GeClBr (No. 12), at 2 GPa by r2SCAN+rVV10 (remark: without LO-TO splitting) → highest optical phonon frequency at Γ 265 cm-1
In3CuAs2S2 (No. 115) by PBEsol → computed Eg 0.0 eV
Al2BP3 (I-4m2), +6.75% shear strain between [001] and [110] by GLLB-SC → computed minimum vertical band gap 1.643 eV
Ni3Ag2AuIn6 (R-3) by r2SCAN → ρ_calc 8.921 g/cm^3, average nearest-neighbor distance ⟨dNN⟩ 2.622 Å, length of lattice vector a 7.247 Å, unit-cell parameter c 15.69 Å, mean interatomic distance between gold and its 8 nearest neighbouring atoms 2.802 Å, mean interatomic distance between silver and its 8 nearest neighbouring atoms 2.809 Å
CuF3 (No. 182), -2% biaxial strain in the (10-10) plane by HSE06 → atomic volume 11 Å3/atom
ordered Cd0.2Zn0.8S0.2Te0.8 (No. 44) by LDA → average electron effective mass 0.07 m_e
BaSrS2O8 (R-3), on the lattice of BaSrSe2O8 by HSE06 → computed minimum vertical band gap 7.340 eV
ordered Hf0.5Zr0.5V5 (No. 12) by MACE-MPA-0 (machine-learned potential) → min. optical phonon freq. at Γ (imag. as negative) 78.71 cm-1